Computed values

Within r2SCAN, Gd2CBr [#194] is found to have a small-sphere absorption in water over the 400–700 nm range of 11 μm²/μm³ and a small-sphere absorption in water over the 700–1350 nm range of 11 μm²/μm³.
Within r2SCAN + SOC, Ag2BiF5 [Pnma] is found to have a valence-band spin-splitting energy of 0.00 meV, a VB spin-splitting coefficient α of 0.00 eV Å, a conduction-band spin splitting Δ_c of 0.00 meV and a conduction band spin splitting parameter α_c of 0.00 eV Å.
LaTaN2 [#62] was studied in r2SCAN, where its N_5d(E_F) of La in states/(eV·La atom) equals 0.24, its N_4f(E_F) of La in states/(eV·La atom) equals 0.087, its N_5d(E_F) of Ta in states/(eV·Ta atom) equals 0.56 and its N_2p(E_F) of N in states/(eV·N atom) equals 0.093.
ScRhAu2 [#139] was studied in r2SCAN, where its elastic stiffness constant C11 equals 227 GPa, its elastic stiffness constant C12 equals 149 GPa, its elastic stiffness constant C13 equals 127 GPa, its elastic stiffness constant C33 equals 217 GPa, its elastic stiffness constant C44 equals 81.0 GPa and its elastic stiffness constant C66 equals 94.5 GPa.